With SevenNet-l3i5 (machine-learned potential), we obtain for Hf5Al2C3 (R-3m) an elastic constant C44 of 73.30 GPa.
Calculations on Pt$_4$S$_3$Se$_5$ (P3m1, trigonal) (+3% shear strain between [0001] and [1-100]) with rev-vdW-DF2 yield a mean distance to the nearest neighbour of 2.479 Å, a shortest distance from Se to its first shell of neighbours of 2.506 Å and a longest distance from Se to its first shell of neighbours of 2.529 Å.